First-principles data

crystal & symmetry & case & theory & remark & total magnetization of the cell [μB] & highest spin magnetic moment among all atomic sites [μB] \\
\hline
SrZnNF & P4/nmm & La substituting for Sr, 25% La & DFT-PBEsol & doubtful & 0.199 & 0.062 \\
monoclinic NaMgBO3 & #15 & Pb_Na, 1-in-6 replacement & LAK & - & 1 & 0.290 \\
Na4FeO4 & P-1 & Mg substituting for Na (site 3 of 4), 6.25% Mg & DFT (LDA) & - & 17 & 3.894 \\
monoclinic ScGaAl2N4 (scandium gallium aluminum nitride) & #6 & Si_Al (site 2 of 2), 1-in-8 replacement & DFT-PBEsol & - & 0.926 & 0.197 \\
tetragonal ordered GaP0.75As0.25 & #115 & Vac_P^0 (site 2 of 2), calculated in a cell of 32 atoms & DFT-PBE & - & 0.917 & 0.070 \\
monoclinic Ba2SrTi3O9 (barium strontium titanium oxide) & #6 & Vac_Ba^0 (site 1 of 2), calculated in a cell of 30 atoms & r2SCAN+D3(BJ)-ATM & - & 1.985 & 0.238 \\
Ge2Sc2Te5 & P-3m1 & neutral Te interstitial, 36-atom cell & DFT-r2SCAN & doubtful & 2 & 0.545 \\
monoclinic K2CaC2O6 & #12 & Vac_K^0, calculated in a cell of 33 atoms & DFT-r2SCAN & doubtful: the moment doesn't fit the electron count, so bands are partly filled on this k-mesh & 0.783 & 0.069 \\
monoclinic Sc2InAlN4 (scandium indium aluminum nitride) & #8 & Vac_Sc^0 (site 2 of 2), calculated in a cell of 32 atoms & r2SCAN+rVV10 & doubtful: the moment doesn't fit the electron count, so bands are partly filled on this k-mesh & 2.726 & 0.412 \\
tetragonal B3P2As & #119 & Vac_B^0 (next to 4 P), calculated in a cell of 30 atoms & r2SCAN0 & doubtful & 0.250 & 0.028 \\
trigonal CdZn2S3 (cadmium zinc sulfide) & #156 & Sb_Cd, 1-in-4 replacement & PBEsol+D3 & doubtful: the moment doesn't fit the electron count, so bands are partly filled on this k-mesh & 0.888 & 0.180 \\
zinc-blende AlP & F-43m & neutral P vacancy, 32-atom cell & DFT-PBE & - & 0.976 & 0.137 \\